DFT results

Crystal	Case	Method	Remark	Most stable charge state over the full E_F range of the a-InGaZn4O7 bandgap [e]
W_Zn near the a-Al2O3/a-InGaZn4O7 interface	6.9 angstroms inside the InGaZn4O7 (amorphous) from interface 1	HISS	one site in one model; shallow levels aren't counted	4